DFT results

## amorphous InGaZnO4 of low density (5.53 g/cm³), In atom (bonded to 4 O and 1 H; to 5 O without the defect; 2.18 Å from the defect) at an O vacancy holding one H (charge -1; as H on metal; the missing O was bonded to 3 In and 1 Zn; nearest metals In at 1.7 Å, Zn at 2.0 Å, In at 2.5 Å, In at 2.7 Å and In at 2.8 Å)
r²SCAN results
remark: not checked against measurements; a learned potential made the glass; it may ionize in a larger cell; metals trap two of the electrons, and in HSE06 such forms are almost never as stable as charge +1; without the cell's charged background, about 0.2 eV higher per unit of positive charge; with the core hole its sign may differ
initial-state In 1s core-level binding energy shift relative to the In average in the defect-free film: -0.13 eV
In 1s BE shift (initial state only, same atom, defective minus pristine): -0.20 eV

## amorphous oxide with a metal composition of In:Ga:Zn = 4:2:3, In atom (bonded to 4 O; to 5 O without the defect; 3.93 Å from the defect) at interstitial H (charge -1; as H on metal; nearest metals Zn at 1.7 Å, In at 2.0 Å, Zn at 2.4 Å, Ga at 3.2 Å and In at 3.2 Å)
r²SCAN results
remark: not checked against measurements; a learned potential made the glass; usually not the lowest form at this charge; without the cell's charged background, about 0.2 eV higher per unit of positive charge; with the core hole its sign may differ
initial-state In 1s core-level binding energy shift relative to the In average in the defect-free film: 0.18 eV
In 1s BE shift (initial state only, same atom, defective minus pristine): -0.13 eV

## amorphous In-Ga-Zn oxide (In:Ga:Zn = 4:1:1), In atom (bonded to 6 O; 3.13 Å from the defect) at an O vacancy holding two H (charge 0; as two H on metals; the missing O was bonded to 3 In and 1 Ga; nearest metals In at 2.2 Å, In at 2.2 Å, In at 2.2 Å, Ga at 2.3 Å and In at 3.1 Å)
r²SCAN results
remark: not checked against measurements; a learned potential made the glass; with the core hole its sign may differ
initial-state In 1s core-level binding energy shift relative to the In average in the defect-free film: -0.01 eV
In 1s BE shift (initial state only, same atom, defective minus pristine): -0.02 eV

## amorphous In-Zn oxide (In:Zn = 2:1), In atom (bonded to 6 O; 3.00 Å from the defect) at an O vacancy holding one H (charge -1; as H on metal; the missing O was bonded to 3 In; nearest metals In at 1.5 Å, In at 2.1 Å, In at 2.4 Å, Zn at 2.4 Å and In at 3.6 Å)
r²SCAN results
remark: not checked against measurements; a learned potential made the glass; it may ionize in a larger cell; metals trap two of the electrons, and in HSE06 such forms are almost never as stable as charge +1; includes a lasting rearrangement of the glass; without the cell's charged background, about 0.2 eV higher per unit of positive charge; with the core hole its sign may differ
initial-state In 1s core-level binding energy shift relative to the In average in the defect-free film: 0.03 eV
In 1s BE shift (initial state only, same atom, defective minus pristine): -0.08 eV

## glassy In2O3, In atom (bonded to 4 O; to 5 O without the defect; 3.29 Å from the defect) at interstitial H (charge +1; as a hydroxyl; nearest metals In at 2.7 Å, In at 2.8 Å, In at 3.1 Å, In at 3.2 Å and In at 3.2 Å)
r²SCAN results
remark: not checked against measurements; a learned potential made the glass; includes a lasting rearrangement of the glass; without the cell's charged background, about 0.2 eV higher per unit of positive charge; with the core hole its sign may differ
initial-state In 1s core-level binding energy shift relative to the In average in the defect-free film: 0.19 eV
In 1s BE shift (initial state only, same atom, defective minus pristine): 0.20 eV

## amorphous In-Ga oxide (In:Ga = 3:1), In atom (bonded to 6 O; 3.88 Å from the defect) at an O vacancy (charge 0; the missing O was bonded to 2 In and 1 Ga; nearest metals Ga at 1.6 Å, In at 2.0 Å, In at 2.2 Å, Ga at 3.0 Å and In at 3.5 Å)
r²SCAN results
remark: not checked against measurements; a learned potential made the glass; with the core hole its sign may differ
initial-state In 1s core-level binding energy shift relative to the In average in the defect-free film: -0.33 eV
In 1s BE shift (initial state only, same atom, defective minus pristine): 0.01 eV

## amorphous indium gallium oxide with an atomic In:Ga ratio of 2:1, In atom (bonded to 6 O; to 7 O without the defect; 2.67 Å from the defect) at interstitial H (charge +1; as a hydroxyl; nearest metals Ga at 2.3 Å, Ga at 2.5 Å, In at 2.7 Å, In at 3.1 Å and In at 3.3 Å)
r²SCAN results
remark: not checked against measurements; a learned potential made the glass; includes a lasting rearrangement of the glass; without the cell's charged background, about 0.2 eV higher per unit of positive charge; with the core hole its sign may differ
initial-state In 1s core-level binding energy shift relative to the In average in the defect-free film: -0.09 eV
In 1s BE shift (initial state only, same atom, defective minus pristine): -0.10 eV

## amorphous In-Ga-Zn oxide (In:Ga:Zn = 10:1:1), In atom (neighbours O at 2.06, 2.09, 2.12, 2.15 and 2.17 Å; nearest metal In at 3.23 Å; 3.88 Å from the defect) at interstitial H (charge +1; as a hydroxyl; nearest metals Ga at 2.4 Å, In at 2.6 Å, In at 2.9 Å, In at 3.1 Å and In at 3.3 Å)
r²SCAN results
remark: not checked against measurements; a learned potential made the glass; includes a lasting rearrangement of the glass; without the cell's charged background, about 0.2 eV higher per unit of positive charge; with the core hole its sign may differ
initial-state In 1s core-level binding energy shift relative to the In average in the defect-free film: 0.13 eV
In 1s BE shift (initial state only, same atom, defective minus pristine): 0.61 eV

## amorphous oxide with a metal composition of In:Ga:Zn = 2:1:1, In atom (bonded to 5 O; 3.72 Å from the defect) at an O vacancy holding one H (charge +1; as H on metal; the missing O was bonded to 3 In and 1 Ga; nearest metals In at 2.0 Å, Ga at 2.0 Å, In at 2.7 Å, In at 3.3 Å and Ga at 3.6 Å)
r²SCAN results
remark: not checked against measurements; a learned potential made the glass; without the cell's charged background, about 0.2 eV higher per unit of positive charge; with the core hole its sign may differ
initial-state In 1s core-level binding energy shift relative to the In average in the defect-free film: -0.66 eV
In 1s BE shift (initial state only, same atom, defective minus pristine): -0.01 eV

## amorphous oxide with a metal composition of In:Ga:Zn = 1:3:2, In atom (bonded to 6 O; to 5 O without the defect; 3.59 Å from the defect) at an O vacancy (charge +2; the missing O was bonded to 2 In, 1 Ga and 1 Zn; nearest metals In at 2.1 Å, Ga at 2.2 Å, Zn at 2.5 Å, Zn at 3.6 Å and In at 3.6 Å)
r²SCAN results
remark: not checked against measurements; a learned potential made the glass; without the cell's charged background, about 0.2 eV higher per unit of positive charge; with the core hole its sign may differ
initial-state In 1s core-level binding energy shift relative to the In average in the defect-free film: 0.30 eV
In 1s BE shift (initial state only, same atom, defective minus pristine): 0.05 eV

## amorphous In-Ga-Zn oxide (In:Ga:Zn = 1:1:2), In atom (with a share of the trapped electrons; neighbours O at 2.12, 2.20, 2.26, 2.28 and 2.32 Å; nearest metal Ga at 2.93 Å; 3.22 Å from the defect) at interstitial H (charge -1; as a hydroxyl; nearest metals Zn at 2.3 Å, In at 2.5 Å, In at 2.8 Å, Zn at 2.8 Å and Ga at 3.1 Å)
r²SCAN results
remark: not checked against measurements; a learned potential made the glass; it may ionize in a larger cell; metals trap two of the electrons, and in HSE06 such forms are almost never as stable as charge +1; includes a lasting rearrangement of the glass; without the cell's charged background, about 0.2 eV higher per unit of positive charge; with the core hole its sign may differ
initial-state In 1s core-level binding energy shift relative to the In average in the defect-free film: 0.00 eV
In 1s BE shift (initial state only, same atom, defective minus pristine): 0.01 eV

## amorphous indium zinc oxide with an atomic In:Zn ratio of 1:1, In atom (bonded to 5 O; 3.34 Å from the defect) at interstitial H (charge -1; as a hydroxyl; nearest metals In at 2.3 Å, In at 2.7 Å, Zn at 2.8 Å, In at 2.8 Å and Zn at 3.0 Å)
r²SCAN results
remark: not checked against measurements; a learned potential made the glass; it may ionize in a larger cell; metals trap two of the electrons, and in HSE06 such forms are almost never as stable as charge +1; includes a lasting rearrangement of the glass; without the cell's charged background, about 0.2 eV higher per unit of positive charge; with the core hole its sign may differ
initial-state In 1s core-level binding energy shift relative to the In average in the defect-free film: 0.33 eV
In 1s BE shift (initial state only, same atom, defective minus pristine): 0.24 eV

## amorphous oxide with a metal composition of In:Ga:Zn = 2:1:2, In atom (bonded to 6 O; to 5 O without the defect; 2.81 Å from the defect) at interstitial H (charge -1; as a hydroxyl; nearest metals Zn at 2.5 Å, In at 2.6 Å, Ga at 2.6 Å, Zn at 2.6 Å and Zn at 2.7 Å)
r²SCAN results
remark: not checked against measurements; a learned potential made the glass; it may ionize in a larger cell; metals trap two of the electrons, and in HSE06 such forms are almost never as stable as charge +1; without the cell's charged background, about 0.2 eV higher per unit of positive charge; with the core hole its sign may differ
initial-state In 1s core-level binding energy shift relative to the In average in the defect-free film: -0.14 eV
In 1s BE shift (initial state only, same atom, defective minus pristine): -0.11 eV

## amorphous indium zinc oxide with an atomic In:Zn ratio of 1:5, In atom (bonded to 5 O; 3.74 Å from the defect) at an O vacancy holding two H (charge +2; as one H on metal and a hydroxyl; the missing O was bonded to 1 In and 3 Zn; nearest metals Zn at 1.9 Å, Zn at 2.2 Å, In at 2.3 Å, Zn at 2.8 Å and Zn at 3.1 Å)
r²SCAN results
remark: not checked against measurements; a learned potential made the glass; without the cell's charged background, about 0.2 eV higher per unit of positive charge; with the core hole its sign may differ
initial-state In 1s core-level binding energy shift relative to the In average in the defect-free film: 0.60 eV
In 1s BE shift (initial state only, same atom, defective minus pristine): 0.01 eV